Calculated properties

1. bare Ru(0001) slab, reaction RuO4 → RuO3* + O* at a full inhibitor layer of trimethoxy(propyl)silane (bound by Si(nPr)(OMe)3 → SiC6H15O3* + ½ H2; 1.9 per nm²), surface cell area 1.57 nm²: optB88-vdW//r²SCAN+rVV10 (remark: not checked against measurements; a structure isn't fully relaxed; from a constrained structure, not a true saddle; its electronic state is in doubt) saddle-point energy relative to the isolated reactants -4.27 eV, inhibitor-induced shift in transition-state energy (inhibited minus uninhibited surface, each at its best site) 0.29 eV
2. amorphous Si3N4 with 4.3 NH2 and 4.3 NH per nm², reaction Ru(tmm)(CO)3 → Ru(tmm)(CO)2* + CO (Ru(tmm)(CO)3 = tricarbonyl(trimethylenemethane)ruthenium) at a full inhibitor layer of butanoic acid (bound by nPrCOOH + NH2* → C4H7O2* + NH3; 4.3 per nm²), less one molecule per cell,, 1.16 nm² cell: r²SCAN+rVV10 (remark: not checked against measurements; its edge-sharing tetrahedra may be unusually reactive; one patch of a glass that a learned potential made; the slab has a lower form) saddle-point energy relative to the isolated reactants 1.58 eV, activation energy from the adsorbed state 2.18 eV, inhibitor-induced shift in transition-state energy (inhibited minus uninhibited surface, each at its best site) 0.66 eV, reaction energy from the separated reactants to the adsorbed products 0.89 eV, reaction energy from the separated reactants to the separated products 0.98 eV
3. amorphous Al2O3 with 7.2 OH per nm², reaction O-H* + Ru(tmm)(CO)3 → O-Ru(CO)3(tmm·H)* (Ru(tmm)(CO)3 = tricarbonyl(trimethylenemethane)ruthenium) at a full inhibitor layer of (dimethylamino)trimethylsilane (bound by SiMe3(NMe2) + H* → SiC3H9* + C2H7N; 2.7 per nm²), less one molecule per cell,, 1.11 nm² cell: rev-vdW-DF2//r²SCAN+rVV10 (remark: not checked against measurements; one patch of a glass that a learned potential made; the slab has a lower form) saddle-point energy relative to the isolated reactants 0.69 eV, activation energy from the adsorbed state 1.29 eV, inhibitor-induced shift in transition-state energy (inhibited minus uninhibited surface, each at its best site) 0.00 eV, reaction energy from the separated reactants to the adsorbed products -0.30 eV
4. OH-terminated amorphous SiO$_{2}$ (4.1 OH nm⁻²), reaction O-H* + HfCpCl3 → O-Hf(C5H5)Cl2* + HCl (HfCpCl3 = trichloro(cyclopentadienyl)hafnium) at a full inhibitor layer of acetic acid (bound by AcOH + OH* → C2H3O2* + H2O; 3.4 per nm²), surface cell area 1.45 nm²: optB88-vdW//r²SCAN+rVV10 (remark: not checked against measurements; an unconfirmed saddle; one patch of a glass that a learned potential made; the slab has a lower form) saddle-point energy relative to the isolated reactants 0.52 eV, activation energy from the adsorbed state 1.57 eV, inhibitor-induced shift in transition-state energy (inhibited minus uninhibited surface, each at its best site) 1.06 eV
5. bare W(110) slab, reaction Hf(NMe2)4 → C8H23HfN4* + H* (by C-H scission; Hf(NMe2)4 = tetrakis(dimethylamido)hafnium) at a full inhibitor layer of acetic acid (bound by AcOH → C2H3O2* + ½ H2; 7.4 per nm²), less one molecule per cell,, surface cell area 1.48 nm²: r²SCAN+rVV10 (remark: not checked against measurements) saddle-point energy relative to the isolated reactants 1.66 eV, activation energy from the adsorbed state 2.20 eV, inhibitor-induced shift in transition-state energy (inhibited minus uninhibited surface, each at its best site) 5.28 eV